Task: estimate the r2SCAN+rVV10 shifted to the HSE06 gap result for C6H12N2O2S (P-1).
Answer: index of refraction at 589 nm along a principal axis tilted 35° from a 1.63, refractive index at 23° from [001] at a wavelength of 589 nm 1.75 and n (λ = 589 nm, E at 45° to b) 1.84

Task: estimate the r2SCAN shifted to the HSE06 gap result for YAuSe2 (Ima2).
Answer: refractive index na at 589 nm 4.35, refractive index along the b axis at 589 nm 4.40 and refractive index nc at 589 nm 3.48